| Crystal | Symmetry | Functional | Zn 3d orbital occupancy per atom | Centre of gravity of the occupied Zn 3d states with respect to the Fermi energy [eV] | Ga 4s orbital occupancy per atom | Centre of gravity of the occupied Ga 4s states with respect to the Fermi energy [eV] | Ga 4p orbital occupancy per atom | Centre of gravity of the occupied Ga 4p states with respect to the Fermi energy [eV] |
|---|---|---|---|---|---|---|---|---|
| La2Rh3ZnGa4 | P-4m2 | r²SCAN | 9.9 | -7.57 | 1.2 | -6.77 | 2.1 | -2.81 |